DFT results

Nb<sub>2</sub>W<sub>2</sub>Mo in C2/m, No. 12, ε<sub>biax</sub> = -1% in the (001) plane by PET-OMAD-S (machine-learned potential) → strain-induced change in total energy 3.047 meV per atom, half-trace of the in-plane stress tensor (compression negative) -2.937 GPa
CSi<sub>7</sub> in Pm, No. 6, ε_[100] = -4.5%, uniaxial by Tersoff (force field) → strain-induced change in total energy 23.03 meV per atom, uniaxial stress σ (positive in tension) -9.591 GPa
Al3NPSb in Cm, +1.5% uniaxial strain along [100] by PET-MAD-S 1.6 (machine-learned potential) → strain-induced change in total energy 2.046 meV per atom, uniaxial stress σ (positive in tension) 2.351 GPa
Pb<sub>3</sub>MgSnS<sub>5</sub> in I4mm, No. 107, +3% (100) biaxial strain, out-of-plane dimension fixed by SevenNet-l3i5 (machine-learned potential) → strain-induced change in total energy 11.31 meV per atom, half-trace of the in-plane stress tensor (compression negative) 2.004 GPa